Calculated properties

formula; symmetry; system; functional; unit-cell parameter a [angstrom]; c-axis length [angstrom]; volumetric mass density [g/cc]; avg. NN distance r_NN [angstrom]; smallest first-neighbour distance of hafnium [angstrom]; longest Hf–neighbour distance in the first coordination sphere [angstrom]
Hf4N3; I4/mmm; +0.75% uniaxial strain along [001]; DFT-PBEsol; 4.479; 9.099; 13.75; 2.210; 2.170; 2.275